DFT results

hexagonal Hf2Ta2Al3 [P6/mmm, #191], (0001) surface by r2SCAN → surface energy per unit area 2.30 J/m2
BaGa2SiSe6 [P1], (110) surface by r2SCAN → surface energy per unit area 0.39 J/m2
orthorhombic ordered CuTe0.75S0.25 [Pmn21, #31], (102) surface by r2SCAN+rVV10 → surface energy per unit area 0.46 J/m2
LiBaN [Pnma], (011) surface by r2SCAN → surface energy per unit area 0.40 J/m2
orthorhombic LiSb3O4Cl2 [Amm2, #38], (104) surface by r2SCAN → surface energy per unit area 0.41 J/m2
tetragonal CeCr2Si2C [P4/mmm, #123], (101) surface by r2SCAN → surface energy per unit area 1.74 J/m2
chalcopyrite CdSnSb2, (111) surface by r2SCAN+rVV10 → surface energy per unit area 0.62 J/m2
A15 Nb3Ga [Pm-3n, #223], (110) surface by PBEsol → surface energy per unit area 2.30 J/m2
Ti2Ni-type Hf2Co, (331) surface, no spin by r2SCAN → surface energy per unit area 2.09 J/m2
orthorhombic Sm4AlS2 [Cmcm, #63], (012) surface by r2SCAN+rVV10 → surface energy per unit area 1.14 J/m2
triclinic (HI)(I2) [P-1, #2], (1-20) surface by r2SCAN+rVV10 → surface energy per unit area 0.19 J/m2
Bi2Fe4O9 [Pbam], (110) surface by r2SCAN+U → surface energy per unit area 1.00 J/m2
cubic AgPF6 [Fm-3m, #225], (111) surface by r2SCAN → surface energy per unit area 0.06 J/m2
orthorhombic Ni2GeP [Pbcm, #57], (110) surface, no spin by r2SCAN → surface energy per unit area 1.27 J/m2
orthorhombic TmCoGa3 [Pnma, #62], (010) surface by r2SCAN → surface energy per unit area 1.45 J/m2
orthorhombic YVFe11 [Imm2, #44], (121) surface by r2SCAN → surface energy per unit area 2.23 J/m2
wulfenite (PbMoO4), (123) surface by r2SCAN → surface energy per unit area 0.33 J/m2
half-Heusler ThRhSb, (210) surface by r2SCAN (remark: may be polar) → surface energy per unit area 1.26 J/m2
orthorhombic MnCoCuGe2 [Pmma, #51], (011) surface by r2SCAN → surface energy per unit area 1.34 J/m2
tetragonal YZr2N3 [I4/mmm, #139], (001) surface by r2SCAN → surface energy per unit area 1.35 J/m2
cubic Dy4NiHg [F-43m, #216], (100) surface, no spin by r2SCAN → surface energy per unit area 1.22 J/m2
monoclinic Fe8Co2Ga [C2/m, #12], (112) surface by r2SCAN → surface energy per unit area 2.37 J/m2
hexagonal Ti5Sn3O [P63/mcm, #193], (11-22) surface by r2SCAN → surface energy per unit area 1.33 J/m2
tetragonal ZrTaN [P4/nmm, #129], (001) surface by PBEsol → surface energy per unit area 1.91 J/m2
monoclinic K2TeBr6, (11-1) surface by r2SCAN+rVV10 → surface energy per unit area 0.22 J/m2
cubic Sc4Pd7Ge6 [Im-3m, #229], (111) surface by r2SCAN → surface energy per unit area 1.26 J/m2
FeB-type LaCu, (001) surface by r2SCAN → surface energy per unit area 1.04 J/m2
hexagonal Zr6PtSb2 [P-62m, #189], (11-20) surface by r2SCAN → surface energy per unit area 1.64 J/m2
orthorhombic Y12MgCo5 [Immm, #71], (101) surface by r2SCAN → surface energy per unit area 1.11 J/m2
ZrMn6GaSn5 [P-6m2], (0001) surface by r2SCAN → surface energy per unit area 0.76 J/m2
orthorhombic Au2ZrAl [Pmmn, #59], (110) surface by r2SCAN (remark: perhaps lowered by a distortion) → surface energy per unit area 1.19 J/m2
orthorhombic KZrS2F [Pnma, #62], (111) surface by r2SCAN+rVV10 (remark: perhaps lowered by a distortion) → surface energy per unit area 0.34 J/m2